Calculated properties

Crystal, Symmetry, Case, Functional, Remark, Anisotropic hyperfine constant b of ⁹³Nb (A∥ = a + 2b) [MHz]
monoclinic HfO2, P21/c, "F_{O}–Nb_{Hf} complex, charge -1, spin 1/2, on the O site with 3 Hf at a mean 2.08 Å, about C1 symmetry, nucleus: Nb with 6 O at 2.10 to 2.28 Å and 1 F at 2.24 Å, part of the defect and with the most spin", DD-PBE0 on HSE06 geometries, "transition-metal guests' couplings missed their lab check; this charge is never the stable one; the orbital term is left out, and may be large", -73.3